First-principles data

AlPd<sub>3</sub>Mn<sub>2</sub> in P2/m by DFT (r2SCAN) => mean Bader charge on manganese atoms 0.79 e, mean Bader charge on palladium atoms -1.10 e, mean Bader charge on aluminum atoms 1.74 e
PdNiCaP<sub>2</sub> in I-4m2 by DFT (r2SCAN) => size of the Ni NMR quadrupolar coupling C<sub>Q</sub> 3.40 MHz, highest Ni NQR frequency 1.70 MHz, zz component of the P electric-field-gradient tensor in its principal axis system 5.22 ×10²¹ V/m², asymmetry parameter of the electric field gradient at P 0.18
ZnTa<sub>4</sub>Si in P4/mcc by DFT (r2SCAN) => imaginary part of the interband dielectric function at 0.5 eV 51, imaginary part of the interband dielectric function at 0.75 eV 32, imaginary part of the interband dielectric function at 1 eV 27, imaginary part of the interband dielectric function at 1.25 eV 25, imaginary part of the interband dielectric function at 1.5 eV 26, imaginary part of the interband dielectric function at 2 eV 23
Pt<sub>5</sub>MnSc<sub>4</sub> in P4/mmm by DFT (r2SCAN) => volume-normalized absorption cross section of a small nanosphere in water (400–700 nm) 30 μm²/μm³, volume-normalized absorption cross section of a small nanosphere in water (700–1350 nm) 5.5 μm²/μm³
C6H15ClN4O2 in P1 by r²SCAN+rVV10 => hole effective mass m<sub>h</sub>* at 24° from [100] 5.3 m₀, effective hole mass 4° away from the [1−10] direction 13 m₀
Mn<sub>2</sub>O<sub>3</sub> (manganese(III) oxide) in Pbca by r²SCAN+U => manganese 3d occupation number per atom 4.9, band center ε_3d − E<sub>VBM</sub> of occupied Mn states -4.35 eV, oxygen 2p occupation number per atom 5.1, band center ε_2p − E<sub>VBM</sub> of occupied O states -4.39 eV
PbNa<sub>2</sub>GeCl<sub>6</sub> in R3 by r²SCAN + SOC => valence-band spin splitting 12 meV, valence-band linear Rashba/Dresselhaus spin-splitting coefficient 0.21 eV Å, spin-orbit-induced spin splitting in the conduction band 140 meV, spin-splitting coefficient α for conduction electrons 0.80 eV Å
Ga<sub>2</sub>ZnCa<sub>2</sub> in C2/m by DFT (r2SCAN) => nearest-neighbour bond length d(Zn–Ga) 2.57 angstrom, NN Ga–Ga separation 2.62 angstrom, nearest-neighbour bond length d(Ca–Ga) 3.11 angstrom
Cu2AuAl in I4/mmm by DFT (r2SCAN) => real part ε<sub>1</sub> of the complex permittivity for 633 nm light -13, ε″(633 nm) 12
KCs<sub>4</sub>F<sub>5</sub> in I4/m by hybrid DFT (HSE06) => theoretical band-gap energy 7.32 eV
Eu2ZnB2O6 in C2/m by r²SCAN shifted to the HSE06 gap => theoretical absorption threshold measured from the band-gap energy 0.28 eV, direct absorption edge (α = 10 μm⁻¹) 3.24 eV, optical absorption coefficient for vertical transitions at a wavelength of 589 nm 0.00 per μm, ideal solar cell efficiency for a 0.5 μm thick absorber with direct absorption only 8.4 %
PtCrTi<sub>2</sub>N in P4/mmm by DFT (r2SCAN) => log-log slope of magnetic moment versus volume 1.12, bulk modulus −V(∂P/∂V) 205 GPa
Gd2S3-type Y2O3 in Pnma by DFT (r2SCAN) => enthalpy of formation -3.77 eV/atom; vs measured: Y2O3 (Ia-3): formation enthalpy -440 kcal/mol (298 K)
Hf2ZrMn in P4/mmm by DFT (r2SCAN) => DOS at E<sub>F</sub> with SOC 0.97 per eV per atom, cohesive energy with SOC 5.20 eV/atom
ZrMg<sub>4</sub>N<sub>4</sub> in P-1 by DFT (r2SCAN) => modulus of elasticity in shear 56.8 GPa, elastic modulus 146 GPa, Poisson's ratio (μ) 0.29, crystal density 3.53 g cm⁻³, bulk modulus −V(∂P/∂V) 113 GPa, universal anisotropy index (5G_V/G<sub>R</sub> + K<sub>V</sub>/K<sub>R</sub> − 6) 1.7
Ru<sub>3</sub>Sm<sub>2</sub>Ge<sub>5</sub> in Ibam by DFT (r2SCAN) (remark: 4f levels left out) => theoretical band-gap energy 0.00 eV
Pd<sub>14</sub>CrGe in P4/mmm by DFT (r2SCAN) => zz component of the Cr electric-field-gradient tensor in its principal axis system 1.09 ×10²¹ V/m², asymmetry parameter of the electric field gradient at Cr 0.00, size of the Cr NMR quadrupolar coupling C<sub>Q</sub> 3.97 MHz, highest Cr NQR frequency 1.99 MHz, zz component of the Ge electric-field-gradient tensor in its principal axis system -2.16 ×10²¹ V/m², asymmetry parameter of the electric field gradient at Ge 0.00
IrSr in R-3m by r²SCAN+rVV10 => mean Bader charge on strontium atoms 1.02 e, mean Bader charge on iridium atoms -1.02 e
CdI2-type SiS2 in P-3m1 by r²SCAN+rVV10 => single-crystal elastic constant C11 214 GPa, single-crystal elastic constant C12 46.3 GPa, single-crystal elastic constant C13 6.9 GPa, single-crystal elastic constant C33 32.4 GPa, single-crystal elastic constant C44 9.4 GPa, single-crystal elastic constant C14 0.2 GPa
fergusonite-type neodymium tantalate by DFT (r2SCAN) => hole effective mass at 2° from the c* axis 1.1 m₀, hole effective mass m<sub>h</sub>* at 2° from [100] 3.0 m₀, hole eff. mass (b direction) 5.8 m₀
C<sub>9</sub>H<sub>13</sub>N<sub>5</sub>O<sub>6</sub> in P-1 by r²SCAN+rVV10 => theoretical band-gap energy 2.29 eV
CuCrTiS4 in Pnma by DFT (r2SCAN) => size of the Cr NMR quadrupolar coupling C<sub>Q</sub> 8.93 MHz, highest Cr NQR frequency 4.60 MHz, zz component of the Ti electric-field-gradient tensor in its principal axis system -1.63 ×10²¹ V/m², asymmetry parameter of the electric field gradient at Ti 0.99, size of the Ti NMR quadrupolar coupling C<sub>Q</sub> 9.72 MHz, highest Ti NQR frequency 1.86 MHz
Pd<sub>2</sub>La<sub>4</sub>O in I4/mmm by DFT (r2SCAN) => PDOS(E<sub>F</sub>) of lanthanum 5d orbitals per eV per atom of La 1.06, PDOS(E<sub>F</sub>) of lanthanum 4f orbitals per eV per atom of La 0.079, PDOS(E<sub>F</sub>) of palladium 4d orbitals per eV per atom of Pd 0.16, PDOS(E<sub>F</sub>) of oxygen 2p orbitals per eV per atom of O 0.019
Ti<sub>3</sub>CNS in P-3m1 by DFT (r2SCAN) => reflectivity at 450 nm 36 %, reflectivity at 550 nm 53 %, reflectivity at 633 nm 63 %, reflectivity at 650 nm 64 %
LiNaRb<sub>2</sub>Te<sub>2</sub> in Ibam by r²SCAN+rVV10 shifted to the HSE06 gap => long-wavelength refractive index 2.06, ε<sub>∞</sub> 4.24, real part of the complex refractive index at 589 nm 2.19, Δn (long-wavelength limit) 0.010, 589 nm birefringence 0.013, Abbe number 11
KBa4B3N6 in Im-3m by DFT (r2SCAN) => energy separation ΔE to the next valence band 0.00 eV
YAgW2O8 in P-1 by DFT (r2SCAN) => theoretical direct band gap with SOC 2.24 eV
EuSc3(BO3)4 in C2/c by DFT (r2SCAN) => boron 2p occupation number per atom 1.0, band center ε_2p − E<sub>VBM</sub> of occupied B states -4.40 eV, oxygen 2p occupation number per atom 4.9, band center ε_2p − E<sub>VBM</sub> of occupied O states -2.70 eV
BiSnSc<sub>4</sub>Te<sub>2</sub> in P2/m by r²SCAN+rVV10 => imaginary part of the interband dielectric function at 3 eV 11, imaginary part of the interband dielectric function at 5 eV 8.2
VAlNd<sub>2</sub>O<sub>6</sub> in P2<sub>1</sub>/c by r²SCAN+U (remark: 4f levels left out) => energy above hull (E<sub>hull</sub>) 11 meV per atom, crystal density 6.79 g cm⁻³, total magnetic moment μ<sub>tot</sub> excluding 4f electrons 0.00 μB per formula unit
C<sub>32</sub>H<sub>32</sub>N<sub>2</sub>O<sub>4</sub>Zn in C2 by r²SCAN + SOC => valence-band spin splitting 0.00 meV, spin-orbit-induced spin splitting in the conduction band 0.00 meV
PtRhLa<sub>4</sub> in C2/c by DFT (r2SCAN) => Drude plasma energy ħΩ_p 2.71 eV, root-mean-square Fermi velocity 3.03 ×10⁵ m/s, figure of merit ρ<sub>0λ</sub> 21.6 ×10⁻¹⁶ Ω m², lowest plasma frequency ω<sub>p</sub> 2.32 eV, largest intraband plasma frequency 2.97 eV, resistivity–mean free path product along the best axis 17.9 ×10⁻¹⁶ Ω m²